DFT results

- Σ3(112) GB in Cu with S segregated to the large-volume substitutional site in a 2-fold supercell: PET-MAD (a learned potential) segregation energy per defect -0.264 eV, excess volume 0.685 Å
- a Σ5(210) grain boundary in Cu with C in hole 1 and C in hole 2 and C in hole 3: PET-MAD (a learned potential) segregation energy per defect -0.701 eV, boundary energy -1.39 J/m², excess volume 1.61 Å
- Ru (10-11) GB (2× supercell) with interstitial C (site 3) and a host vacancy (loose site): r²SCAN segregation energy per defect -0.472 eV, excess volume 0.712 Å, specific resistance 0.6774 fΩ m²
- a Σ13(510) grain boundary in Mo with S for its roomy atom and S for its tight atom: PET-MAD (a learned potential) segregation energy per defect -2.30 eV, boundary energy -1.22 J/m², excess volume 1.29 Å
- 3-fold supercell of the Σ11(113) copper grain boundary with one atom removed from the small-volume site: PET-MAD (a learned potential) segregation energy per defect 0.0332 eV, boundary energy 0.958 J/m², excess volume 0.426 Å
- (11-24) grain boundary in Ru with S in hole 1 and its roomy atom taken out and S for its tight atom: PET-MAD (a learned potential) segregation energy per defect -1.83 eV, boundary energy 0.0890 J/m², excess volume 0.846 Å
- a Σ5(310) grain boundary in Mo with B in hole 1: PET-MAD (a learned potential, grain ang: 20, relaxed ang: 14) segregation energy per defect -3.29 eV, boundary energy -1.72 J/m², excess volume 0.429 Å
- a (20-21) grain boundary in Ru with its roomy atom taken out: PET-MAD (a learned potential) segregation energy per defect -0.206 eV, excess volume 0.643 Å